First-principles data

amorphous Ge31S6.8Sb17Te45.2
functional: r2SCAN+D3
remark: a learned potential made the glass
E_form: 0.0116 eV atom⁻¹

amorphous Nb0.61Ti0.39O2.305
functional: r2SCAN+rVV10
remark: a learned potential made the glass
mass density (ρ): 4.299 g/cc
Young's modulus E: 84.3 GPa
average coordination number of the cations: 5.56
average bond length: 1.941 Å
E_form: -3.00 eV atom⁻¹

amorphous Sn0.44In0.39Zn0.17O1.635
functional: r2SCAN with HSE06's shift
remark: a learned potential made the glass
refractive index at 633 nm: 2.104

amorphous As50P9S32Sb9
functional: r2SCAN with HSE06's shift
remark: a learned potential made the glass
refractive index at 1550 nm: 3.349